| compound | symmetry | system | functional | remark | result |
|---|---|---|---|---|---|
| reaction 2 Ni(Me-amd)2(g) + 3 SiH2I2(g) → Ni2Si(s) + 2 SiI3N(C(CH3)(NCH3))(CH3)(g) + 2 HMe-amd(g) + 2 H2(g) | - | HMe-amd: N,N'-dimethylacetamidine, Me-amd: N,N'-dimethylacetamidinate | optB88-vdW//rev-vdW-DF2 | this method missed its lab check, putting depositions too far uphill | electronic contribution to the reaction energy -5.54 eV; reaction free energy at 200 °C with each gas at 1 bar -5.58 eV; reaction free energy at 300 °C with each gas at 1 bar -5.64 eV; reaction free energy at 400 °C with each gas at 1 bar -5.70 eV |
| reaction Ti(N(CH3)2)3(Cp)* → Ti(cyclo[CCHCHCHCH])(N(CH3)2)3* + H* on Si-terminated C54-TiSi2(111) precovered with 13.2 H per nm² | - | surface cell area 1.82 nm² | harmonic transition-state theory on RPBE//rev-vdW-DF2 | the surface itself rearranges; the layer rearranges into a lower form than its reference; the layer has a lower arrangement that the search missed; counts from the reactant's rearranged layer; the top may be too high, as its layer is in a higher form than the reactant's; the search may have missed a lower arrangement of the layer; may include a further rebuilding of the surface; may be too fast, as any rise to the separated fragments isn't counted; the reactant is unbound in this method, so this means little | decadic logarithm of the forward rate coefficient in s⁻¹ at 200 °C -15.5; decadic logarithm of the forward rate coefficient in s⁻¹ at 300 °C -11.1; decadic logarithm of the forward rate coefficient in s⁻¹ at 400 °C -8.0 |
| gaseous InCl2(hmds) | - | name: (bis(trimethylsilyl)amido)dichloroindium | ωB97M-V without VV10//ωB97X-D3(BJ) | not checked against measurements | isotropic static electronic polarizability 28.1 Å3 |
| monoclinic (P21/c) HfO2 with Se on 3.12% of the anion sites | - | stress-free, Hf32O62Se2 cell | DFT-r2SCAN | not checked against measurements | energy difference from the polar Pca2_1 phase, E − E(Pca2_1) -70.1 meV per formula unit |
| A-type La2O3 | - | hydrogen–hafnium defect pair (H(i)–Hf(La)), charge +2, C1 symmetry, further mode above the host's phonon bands: the 2nd highest of 2, largest on an O with 1 H, 1 Hf, 3 La and 4 O as neighbours | DFT-r2SCAN | - | harmonic frequency ω 564 1/cm |
| reaction ScCp2Cl* → ScCp2* + Cl* on Al/Sc-terminated Al3Sc(111) precovered with 3.4 CH3CH(CH2)CH3 per nm² | - | surface cell area 2.03 nm² | r2SCAN+rVV10//rev-vdW-DF2 | the same calculation in rev-vdW-DF2 missed its lab check on clean surfaces' barriers; the barrier may be too high, as the path starts above the reactants' lowest state | activation energy from the adsorbed reactant 1.52 eV; saddle-point energy with respect to the gaseous reactant 0.94 eV |
| a-WO3 | - | reaction W-O + H2 → W-H + H-O of one molecule with one W-O bond, at one 1.7 Å bond picked for a low product, with the attacked W bonded to 4 O, and the leaving O to 1 W | r2SCAN+rVV10 | a learned potential made the glass; other bonds change too; its cells are open ones, with large voids; reducing the cations instead may be far more favourable; the attacked bond doesn't fully break | ΔE_ZPE for the reaction (starting from the free gas and the empty glass) 0.22 eV |
| gas-phase dissociative ionization e⁻ + MnCp(CO)(PH3) → MnCp(PH3)⁺ + CO + 2 e⁻ | - | - | PBE0-D3(BJ)//ωB97X-D3(BJ) | not checked against measurements; a ground state's spin is unsure | thermochemical threshold E_th(0 K) 6.26 eV |
| amorphous oxide of Ga and Zn in the atomic ratio 1:1 | - | O atom (bonded to 2 Ga and 1 Zn; 3.55 Å from the defect) at an O vacancy holding one H (charge +1; as H on metal; the missing O was bonded to 1 Ga and 2 Zn; nearest metals Zn at 1.6 Å, Zn at 1.9 Å, Ga at 2.8 Å, Ga at 3.2 Å and Ga at 3.4 Å) | HSE06 on r2SCAN geometries | such values missed their lab check; a learned potential made the glass; includes a lasting rearrangement of the glass | ¹⁷O QCC (C_Q) 6.31 MHz |
| Al(111) surface, no adsorbates or surface termination groups | - | reaction C5H5* → C5H4* + H* (ligand's decomposition on a metal; following CpH → C5H5* + H), 1.10 nm² surface cell | transition-state theory on RPBE//r2SCAN+rVV10 | a lower path may exist | common logarithm of the reaction rate constant over the barrier (s⁻¹) at T = 100 °C -12.1; common logarithm of the reaction rate constant over the barrier (s⁻¹) at T = 200 °C -6.6; common logarithm of the reaction rate constant over the barrier (s⁻¹) at T = 300 °C -3.1; common logarithm of the reaction rate constant over the barrier (s⁻¹) at T = 400 °C -0.6 |
| Cr at the Σ13 (510)[001] symmetric tilt grain boundary in bcc Mo | - | most stable site, one solute atom per 0.76 nm² | DFT-r2SCAN | - | shortest Cr-Mo distance from the solute 2.46 Å; Bader charge of solute Cr 0.15 e; Hirshfeld magnetic moment on the Cr solute atom 0.07 Bohr magnetons; Voronoi cell volume of the Cr solute 14.9 Å3 |
| amorphous Ga-Zn oxide (Ga:Zn = 2:1) | - | O atom (bonded to 2 Ga and 1 Zn at 1.82 to 2.00 Å), defect-free, quenched sample 6 | LAK on r2SCAN geometries | such values missed their lab check; a learned potential made the glass | ¹⁷O QCC (C_Q) 5.06 MHz |
| hydroxylated α-Al2O3(0001), with 15.3 bridging OH per nm² | - | reaction O-GaEt2* + H2O → O-GaEt(OH)* + C2H6 (co-reactant's ligand exchange; following O-H* + GaEt3 → O-GaEt2* + C2H6; the grafted Ga is bonded to one O and one OH of the surface), 1.37 nm² cell | r2SCAN+rVV10 | - | position of the slab's highest filled level on the vacuum scale following the reaction and release of any volatile product -5.80 eV; slab LUMO energy relative to vacuum after the reaction step (any gaseous product removed) -0.84 eV; change in slab dipole per cell along the outward normal from before to after the step, once any volatile product has left 0.17 e Å |
| regular Al-O bond in the near-interface region of SiO2 on the polar surfaces of Al0.25Ga0.75N | - | 0.1 Å into the amorphous SiO2 from interface 1, the metal face, (0001), of Al0.25Ga0.75N against SiO2, total charge 0, reaction: Al-O + H2 → Al-H + H-O | r2SCAN + transition-state theory with a kT/h prefactor | one path at one site in one model; the reactants have a lower arrangement; not checked against measurements | log10 of the ZPE-corrected forward rate constant in s⁻¹ at 125 °C 5.8; log10 of the ZPE-corrected forward rate constant in s⁻¹ at 400 °C 9.0 |
| Si(110), with one H on each top Si atom | - | etch step (*Si)(*SiH)2Si(NH2) + HF(g) → (*Si)(*SiH)SiF(NH2) + *SiH2 (HF breaking the Si-Si chain bond), 1.25 nm² cell | transition-state theory on HSE06-D3(BJ)//r2SCAN+rVV10 | r2SCAN+rVV10 missed its lab check on barriers | base-10 logarithm of the reaction rate in s⁻¹ per unoccupied site, starting from the gaseous reactant at 1 Torr and 25 °C -25.1; base-10 logarithm of the reaction rate in s⁻¹ per unoccupied site, starting from the gaseous reactant at 1 Torr and 250 °C -13.3; base-10 logarithm of the reaction rate in s⁻¹ per unoccupied site, starting from the gaseous reactant at 1 Torr and 600 °C -6.9; common logarithm of the rate coefficient in s⁻¹ for crossing the barrier from the adsorbed state at 25 °C -22.8; common logarithm of the rate coefficient in s⁻¹ for crossing the barrier from the adsorbed state at 250 °C -7.7; common logarithm of the rate coefficient in s⁻¹ for crossing the barrier from the adsorbed state at 600 °C 0.4 |
| MoS2 (6L, AbA-BcB-AbA-BcB-CaC-AbA) | - | stacking listed bottom to top, anions in uppercase | HSE06-D3(BJ) on r2SCAN+rVV10 geometries | not checked against measurements | electrostatic potential difference (vacuum above minus vacuum below) -153.0 mV; vertical 2D polarization (up is positive) -1.355 pC/m |
| gas-phase ligand exchange Pt(CH3)3Cp + AlCl3 → Pt(CH3)2CpCl + Al(CH3)Cl2 | - | - | ωB97X-D3(BJ) | - | r_Pt–Cl (new bond in product 1) 2.31 Å; Mayer bond order of the new Pt-Cl bond in the first product 0.82; q_Pt (Hirshfeld, product 1) 0.49 e; r_Al–C (new bond in product 2) 1.93 Å; Mayer bond order of the new Al-C bond in the second product 1.13; Hirshfeld charge at the Al center of the second product 0.56 e |
| aqueous reaction of OH⁻ and N(CH3)4⁺ with SiH(OH)2-NHSiH3 (a model cluster for Si3N4) that breaks the Si–N bond | - | 3 additional explicit water molecules, 1 M preassociated etchant, associative pathway | ωB97M-V/C-PCM//B3LYP-D4 | this method missed its lab check; the change with temperature is unreliable; ωB97M-V's Si-N barriers are far below those from measured etch rates | lg(k/s⁻¹) per bond from Eyring theory at 80 °C and c(preassociated etchant) = 1 mol/L 3.0 |
| reaction Ru(Me-amd)2(CO)2* → Ru(Me-amd)(CO)2* + Me-amd* on Ru(0001) precovered with 1.9 Me-amd per nm² | - | 1.59 nm² cell, Me-amd: N,N'-dimethylacetamidinate | RPBE//rev-vdW-DF2 | - | saddle-point energy with respect to the gaseous reactant 2.33 eV |
| perovskite SrTiO3:Ba (4 Ba_Sr per 8 f.u.) | - | one quasi-random cell, (111) film clamped to the lattice of SrRuO3, space group Cc | DFT (LDA) | not checked against measurements; for one orientation of the dopants | ΔE_strain relative to the unstrained structure 11.9 meV per formula unit; in-plane stress (σ_xx + σ_yy)/2 (tensile positive) -3.6 GPa; biaxial misfit strain (+ tensile, − compressive) -0.94 % |
| cubic Y2O3 | Ia-3 | nitrogen–germanium defect pair (NO–GeY), charge -1, spin 1/2, on the Y site with 6 O at a mean 2.28 Å, about C1 symmetry, nucleus: N with 1 Ge at 1.82 Å and 3 Y at 2.30 to 2.41 Å, part of the defect, 1.82 Å from the atom with the most spin | DFT-HSE06 | this charge is never the stable one | ¹⁴N principal hyperfine coupling constant (smallest in magnitude) 15.8 MHz; intermediate-magnitude principal value of the ¹⁴N hyperfine tensor 16.0 MHz; largest-magnitude principal component of the nitrogen-14 hyperfine interaction 40.8 MHz; core spin-polarisation contribution to the ¹⁴N Fermi contact term -7.91 MHz |
| gaseous BO2 | - | name: boron dioxide | binary-encounter-Bethe (BEB) theory on G0W0 levels//ωB97X-D3(BJ) | not checked against measurements | electron energy at the ionization cross section maximum 96 eV |
| bond-breaking attack by aqueous H2O2, whose O–O bond stays intact, on the Ti–O bond of the Ti-silicate model cluster Ti(OH)3–OSi(OH)3 | - | microsolvated by 3 extra waters, 1 mol/L etchant, metal binds the entering ligand first | r2SCAN-D4/SMD//B3LYP-D4 | this method missed its lab check; includes the metal's uptake of water; the metal may hold too few waters; forms with a further bridge, which can be much lower, were left out | reactant-complex free energy at 25 °C, referenced to the free reactants -2.3 kJ/mol; relative Gibbs energy of TS1 (Ti-O formation, 25 °C, separated reactants taken as zero) 2.9 kJ/mol; ΔG of the first intermediate (bond unbroken, new non-aqua ligand on the metal) vs. separated reactants at 25 °C -6.8 kJ/mol; free energy of the hydrogen-transfer transition state TS2 with respect to the isolated reactants at 25 °C 4.5 kJ/mol; Gibbs free energy of the second intermediate (bond intact, new non-water ligand on the metal) relative to the separated reactants at 25 °C -30.9 kJ/mol; G_rel of the 3rd TS (H transfer, T = 25 °C, zero at separated reactants) -27.7 kJ/mol |
| Al7BN8 | Cm | gold at the boron position (AuB), atomically ordered alloy, growth limit most favourable to defect formation, gold and boron chemical potentials of 0 and -1.72 eV, respectively, measured from the elements | r2SCAN with HSE06 band edges | a lower state may be missing; the host itself is unstable; the chemical potentials are unsure; not converged with the cell's size; not checked against measurements | formation energy E_f of the defect with charge +1 for a Fermi level at the top of the valence band 2.41 eV; formation energy E_f of the defect with charge 0 for a Fermi level at the top of the valence band 3.44 eV |
| gaseous VBr3 | - | name: vanadium tribromide | binary-encounter-Bethe (BEB) theory on G0W0 levels//ωB97X-D3(BJ) | not checked against measurements | maximum total ionisation cross section by electron impact 15.9 Å²; electron energy at the ionization cross section maximum 65 eV |
| cubic GaAs | - | titanium at the gallium position (TiGa), charge 0, spin 1/2, about D2d symmetry, nucleus: As with 4 Ga at 2.45 to 2.46 Å, 6.18 Å from the atom with the most spin, mean of 4 alike | r2SCAN on HSE06 geometries | - | ⁷⁵As nuclear quadrupole coupling constant 2.53 MHz; N↑ − N↓ in the atom's Voronoi cell -0.003 electrons |
| SiIOH on the Mo/Si-terminated (110) surface of tetragonal MoSi2 | - | - | RPBE//rev-vdW-DF2 | the same calculation in rev-vdW-DF2 missed its lab check; some starts fell apart, so it may be short-lived | formation energy w.r.t. H2O(g) + SiH4(g) + HI(g) + H2(g) -1.93 eV |
| amorphous InGaZnO4 with a surface OH density of 6.9 nm⁻² | - | gain peak (mostly the O-H stretch of OH bonded to Ga) in the infrared difference spectrum (after less before, reacting groups only, field normal to the surface, 20 cm-1 line width) of the step O-ZrCl3* + H2O → O-ZrCl2(OH)* + HCl (earlier: ZrCl4 binds at O-H and loses Cl as HCl), cell area 1.2 nm² | r2SCAN+rVV10 | such values missed their lab check in r2SCAN+rVV10; one small patch, and a learned potential made the glass; other bonds also changed, which the equation doesn't show; the product may have lower forms | harmonic frequency ω 3814 1/cm |
| gaseous BCl(NMe3) | - | name: chloro(trimethylamine)boron | binary-encounter-Bethe (BEB) theory on Hartree-Fock orbitals with an ωB97M-V threshold | this method missed its lab check | maximum total ionisation cross section by electron impact 15.9 Å² |
| gaseous Fe(CO)3(NCMe) | - | name: (acetonitrile)tricarbonyliron | PBE0-D3(BJ)//ωB97X-D3(BJ) | not checked against measurements; the double hybrid and the other functionals disagree | anion vertical detachment energy (after anion rearrangement) 2.42 eV |
| O vacancy with added H near the interface of SiO2 on the polar faces of 4H-SiC (model 3) | - | a-SiO2, 0.8 Å from interface 1 with the Si-terminated (0001) face of 4H-SiC | HISS | one site in one model; one charge is only metastable; the passivant doesn't stay bonded at the defect; the same calculation in HSE06 missed its lab check | (+3/+2) charge transition level above the VBM of 4H-SiC -0.33 eV; (+3/+1) charge transition level above the VBM of 4H-SiC -0.70 eV; (+2/+1) charge transition level above the VBM of 4H-SiC -1.06 eV |
| InP | P63mc | wurtzite, (0001)[1-100] shear, all other stress components relaxed | DFT-r2SCAN | - | length of the most stretched In–P bond at 0% shear strain 2.564 Å; length of the most stretched In–P bond at 1.4% shear strain 2.564 Å; length of the most stretched In–P bond at 3.5% shear strain 2.564 Å; length of the most stretched In–P bond at 7% shear strain 2.568 Å; length of the most stretched In–P bond at 10.5% shear strain 2.573 Å; length of the most stretched In–P bond at 14% shear strain 2.582 Å |